Computed values

* fcc Rh Σ9 (114)[1-10] symmetrical tilt grain boundary containing Zn, sitting substitutionally on Rh positions, solute excess counted as 0.82 solute atoms per nm²: r²SCAN nearest-neighbor Zn-Rh distance (shortest) 2.66 Å, net atomic charge of the Zn solute from Bader analysis 0.54 e, grain boundary expansion relative to the clean boundary, measured along the boundary normal 0.01 Å